DFT results

## non-crystalline Si₀.₆₈B₀.₃₂O₁.₈₄
r²SCAN+rVV10 results
remark: a learned potential made the glass
average BEC of B: 2.19 e
average BEC of O: -1.57 e
average BEC of Si: 3.23 e

## non-crystalline indium tin oxide (Sn/(In+Sn) = 0.34)
r²SCAN+rVV10 results
remark: a learned potential made the glass
average BEC of In: 3.29 e
average BEC of O: -2.11 e
average BEC of Sn: 4.02 e

## non-crystalline Ge₀.₄₁Te₀.₃₉As₀.₂
r²SCAN+rVV10 results
remark: a learned potential made the glass
average BEC of As: -0.38 e
average BEC of Ge: 1.77 e
average BEC of Te: -1.66 e

## non-crystalline aluminum magnesium boron oxynitride (Al₀.₆₈Mg₀.₂₃B₀.₀₉O₁.₂₀₆N₀.₁₁₉)
r²SCAN+rVV10 results
remark: a learned potential made the glass
average BEC of Al: 2.65 e
average BEC of B: 2.03 e
average BEC of Mg: 2.03 e
average BEC of N: -2.09 e
average BEC of O: -1.83 e

## non-crystalline silicon boron oxynitride (Si₀.₅₈B₀.₄₂O₀.₉₇₁N₀.₅₄₆)
r²SCAN+rVV10 results
remark: a learned potential made the glass
average BEC of B: 2.07 e
average BEC of N: -1.99 e
average BEC of O: -1.70 e
average BEC of Si: 3.21 e

## amorphous Ta51Si34Hf15 oxide
r²SCAN+rVV10 results
remark: a learned potential made the glass
average BEC of Hf: 4.88 e
average BEC of O: -2.18 e
average BEC of Si: 3.75 e
average BEC of Ta: 5.67 e

## non-crystalline Al₀.₈Mg₀.₁₅Si₀.₀₅Ox
r²SCAN+rVV10 results
remark: a learned potential made the glass
average BEC of Al: 2.71 e
average BEC of Mg: 2.03 e
average BEC of O: -1.81 e
average BEC of Si: 3.11 e

## non-crystalline Ge₀.₃₉Se₀.₂₇S₀.₂₂Sb₀.₁₂
r²SCAN+rVV10 results
remark: a learned potential made the glass
average BEC of Ge: 2.05 e
average BEC of S: -2.25 e
average BEC of Sb: 1.96 e
average BEC of Se: -2.00 e

## amorphous Sn46In27Al16Zn11 oxide
r²SCAN+rVV10 results
remark: a learned potential made the glass
average BEC of Al: 2.95 e
average BEC of In: 3.30 e
average BEC of O: -2.07 e
average BEC of Sn: 4.06 e
average BEC of Zn: 2.17 e

## non-crystalline Zn₀.₇₄Si₀.₁₄W₀.₁₂O₁.₃₈
r²SCAN+rVV10 results
remark: a learned potential made the glass
average BEC of O: -1.95 e
average BEC of Si: 3.20 e
average BEC of W: 5.20 e
average BEC of Zn: 2.19 e

## non-crystalline Si₀.₈₅P₀.₁₅Ox
r²SCAN+rVV10 results
remark: a learned potential made the glass; the cells have voids
average BEC of O: -1.58 e
average BEC of P: 3.40 e
average BEC of Si: 3.26 e

## non-crystalline SiBNH (atomic ratio Si:B:N:H = 15:22:31:32, 2.492 g/cc)
r²SCAN+rVV10 results
remark: a learned potential made the glass
average BEC of B: 1.77 e
average BEC of H: -0.36 e
average BEC of N: -2.30 e
average BEC of Si: 2.90 e